Crystal	Case	Theory	Remark	Result
O dangling bond (backed by one Si) near the interface of SiO₂ on Si₀.₇₅Ge₀.₂₅(110) strained to Si	5.7 Å into the amorphous SiO2 from interface 1, total charge 0, reaction: O-H + H′2 → O-H′ + HH′	r²SCAN	one path at one site in one model; the same calculation in HSE06 missed its lab check	energy of the initial state with respect to a lone neutral passivated site and a free H₂ molecule 0.03 eV; saddle-point energy measured from the neutral passivated site and a gas-phase H₂ molecule at infinite separation 2.76 eV; energy of the reaction end point, taking the isolated charge-neutral passivated site plus H₂(g) as zero 0.03 eV
dangling bond on a Ga atom back-bonded to two As and one O, near the interface between Al₂O₃ and GaAs(001) terminated by Ga	0.8 Å into the GaAs from interface 1, the upper cation-terminated (001) face of GaAs against Al2O3, total charge 0, reaction: among the atoms of Ga-H + H′2, a step that breaks Al-H and H-H and forms Ga-H and H-H	HSE	one path at one site in one model; the start was held apart, and is no minimum; not checked against measurements	energy of the initial state with respect to a lone neutral passivated site and a free H₂ molecule 1.66 eV